Ti<sub>8</sub>Ga<sub>2</sub>C<sub>3</sub>N<sub>3</sub> in P-3m1 was studied in r2SCAN, where its mean Bader charge (Ti) equals 1.65 e, its mean Bader charge (Ga) equals -0.97 e, its mean Bader charge (C) equals -1.90 e and its mean Bader charge (N) equals -1.86 e. Within r2SCAN, MnNiRh4Ga2 in P4/mmm is found to have a mean Bader charge (Mn) of 0.87 e, a mean Bader charge (Ni) of 0.31 e, a mean Bader charge (Rh) of -0.58 e and a mean Bader charge (Ga) of 0.58 e. Within r2SCAN, La5Sn in C2/m is found to have a mean Bader charge (La) of 0.35 e and a mean Bader charge (Sn) of -1.74 e. Sn<sub>4</sub>SF<sub>6</sub> in Cmc2<sub>1</sub> was studied in r2SCAN+rVV10, where its mean Bader charge (Sn) equals 1.46 e, its mean Bader charge (S) equals -1.03 e and its mean Bader charge (F) equals -0.80 e. ZrTi<sub>2</sub>NiPd<sub>3</sub>As<sub>4</sub> in Pm was studied in r2SCAN, where its mean Bader charge (Zr) equals 1.64 e, its mean Bader charge (Ti) equals 1.47 e, its mean Bader charge (Ni) equals -0.15 e, its mean Bader charge (Pd) equals -0.44 e and its mean Bader charge (As) equals -0.78 e. Within r2SCAN, Y<sub>2</sub>SiB<sub>3</sub> in Fmmm is found to have a mean Bader charge (Y) of 1.56 e, a mean Bader charge (Si) of -0.24 e and a mean Bader charge (B) of -0.96 e. BaMg<sub>2</sub>Zn<sub>2</sub> in I4/mmm was studied in r2SCAN, where its mean Bader charge (Ba) equals 1.17 e, its mean Bader charge (Mg) equals 1.12 e and its mean Bader charge (Zn) equals -1.70 e. MgZrPt in Pnma was studied in r2SCAN, where its mean Bader charge (Mg) equals 1.50 e, its mean Bader charge (Zr) equals 1.54 e and its mean Bader charge (Pt) equals -3.04 e.